{"compound": "monoclinic ZrO2", "space_group": "P21/c", "system": "Al on Zr's site next to Ta on Zr's site, charge +1, spin 1/2, about C1 symmetry, nucleus: Zr with 7 O at 2.04 to 2.31 Å, 2.31 Å from the atom with the most spin", "method": "r2SCAN on HSE06 geometries", "remark": "a lower, rearranged state exists; the isotropic part lacks core polarization; in a test radical the isotropic part was over 25% off the all-electron value", "axial ⁹¹Zr hyperfine coupling b (A∥ = a + 2b) [MHz]": 0.62}